DFT results

Crystal; Case; Method; Remark; Quadrupole coupling C_Q of ¹⁷O [MHz]; Field-gradient asymmetry η
a-In-Ga-O (cation ratio In:Ga = 1:1); "O atom (bonded to 3 Ga; 2.34 Å from the defect) at an O vacancy with one H 3.2 Å away (charge -1; as H on metal; the missing O was bonded to 1 In and 2 Ga; the metals nearest to the vacant site are In at 1.7 Å, Ga at 1.7 Å, Ga at 2.2 Å, Ga at 2.6 Å and Ga at 3.5 Å)"; r2SCAN meta-GGA; "such values missed their lab check; a learned potential made the glass; metals trap two of the electrons, and in HSE06 such forms are almost never as stable as charge +1; includes a lasting rearrangement of the glass"; 5.92; 0.17